Calculated properties

Q: What does DFT (r2SCAN) give for tetragonal F6 Na1 Pd1 Rb2 (I4/mmm)?
A: The m_e* in the ab plane is 2.2 m₀ and the m_e*[001] is 12 m₀.

Q: What does r2SCAN+rVV10 give for monoclinic F3 Ge1 K1 (P2_1/m)?
A: The b-axis electron effective mass is 1.0 m₀ and the electron effective mass along the a axis is 1.9 m₀.

Q: What does r2SCAN+U give for orthorhombic nickel chromate (Cmcm)?
A: The b-axis electron effective mass is 2.4 m₀, the m_e*[001] is 2.8 m₀ and the electron effective mass along the a axis is 6.1 m₀.

Q: What does DFT (r2SCAN) give for tetragonal K2 O12 P4 Yb1 (I-4)?
A: The m_e* in the ab plane is 0.55 m₀ and the m_e*[001] is 0.61 m₀.